GGA-PBEsol run on P at the Ru(0001)/TiN(111) coincidence interface with Ti-terminated TiN, 1 solute per 1.01 nm², 16:13 surface unit cell match, twist angle 13.9°, TiN strain 0.3% and 0.3% (remark: not checked against measurements; an idealized interface, with no sites tried inside the TiN) finished: minimum segregation energy over all sites, relative to a substitutional site in bulk Ru (negative if bound) = -1.34 eV
r²SCAN run on Mo at the (11-23)[1-100] symmetric tilt grain boundary of hcp Ru, on a Ru site at a distance of 0.6 Å from the grain boundary plane, 1 solute atom per 0.83 nm² of boundary (remark: this method missed its lab check) finished: dopant or impurity segregation energy, bulk Ru substitutional site as zero (negative if trapped) = -0.30 eV
r²SCAN run on aluminum segregated at the Ru(0001)∥Ta-terminated WC-type TaN(0001) coincidence interface, 1 solute per 1.01 nm², 16:13 surface unit cell match, twist angle 13.9°, TaN strain 2.2% and 2.2% (remark: not checked against measurements; an idealized interface, with no sites tried inside the TaN) finished: minimum segregation energy over all sites, relative to a substitutional site in bulk Ru (negative if bound) = -0.32 eV
RPBE run on W at the coincidence interface of Ru(0001) with Si-terminated 3C-SiC(111), one solute atom per 0.76 nm², matched at 4:3 surface cells, rotated by 30°, SiC strained by 1.4% and 1.4% (remark: not checked against measurements; an idealized interface, with no sites tried inside the SiC) finished: minimum segregation energy over all sites, relative to a substitutional site in bulk Ru (negative if bound) = -0.28 eV
r²SCAN run on interfacial Ag in the Ru(0001)/β-Si3N4(0001) coincidence-lattice supercell, ground-state interstitial site, one solute per 1.58 nm² of interface, 25:3 surface-cell match, rotation angle 30°, Si3N4 under 2.6% and 2.6% in-plane strain (remark: not checked against measurements; an idealized interface, with no sites tried inside the Si3N4) finished: dopant or impurity segregation energy, bulk Ru substitutional site as zero (negative if trapped) = -0.80 eV
r²SCAN run on Mo at the coincidence interface between Ru(0001) and bcc Ta(110), one solute atom per 0.76 nm², with Ta strained 0.2% and -1.8% to fit a 6:5 surface-cell match at 19.5° rotation (remark: not checked against measurements; an idealized interface, with no sites tried inside the Ta) finished: minimum segregation energy over all sites, relative to a substitutional site in bulk Ru (negative if bound) = -0.10 eV